Calculated properties

compound  space group  case  expt.  method  result
Li<sub>5</sub>GaGe<sub>2</sub>O<sub>8</sub>  Pc  (110) surface plane  -  r2SCAN  surface energy 1.10 J/m²
Ba<sub>3</sub>Lu<sub>2</sub>O<sub>7</sub>  I4/mmm  -  -  r2SCAN  bulk modulus 102 GPa
Fe3CoGa  R-3m  elements: metals  -  r2SCAN  energy of the cheapest swap of two unlike atoms -0.12 eV
KNaTiO<sub>3</sub>  C2/c  -  -  r2SCAN  density 3.07 g/cm³; energy above competing phases -18 meV/atom; cohesive energy 5.20 eV/atom
La<sub>2</sub>Ni  Pnma  -  -  PBEsol  calculated band gap 0.00 eV
Ti<sub>8</sub>Al<sub>4</sub>CN<sub>3</sub>  P-3m1  (10-12) surface plane  -  r2SCAN  surface energy 2.09 J/m²
MgCdTe<sub>2</sub>  Pmn2<sub>1</sub>  -  -  r2SCAN+rVV10  calculated band gap 2.00 eV
(100) Sc₃TlN surface  Pm3̄m, #221  -  -  r2SCAN  surface energy 1.42 J/m²
Pt<sub>32</sub>Si<sub>16</sub>F  P4/mmm  without spin polarization  -  r2SCAN  volume 15.2 Å³ per atom
Cd<sub>4</sub>Te<sub>2</sub>SeS  I-4  -  -  HSE06  calculated band gap 1.54 eV
antifluorite dimagnesium stannide  -  -  bulk modulus 41.3 GPa (Voigt average from measured stiffnesses)  r2SCAN  bulk modulus 46 GPa
NaSr2O  Cmme  (021) surface  -  r2SCAN  surface energy 0.32 J/m²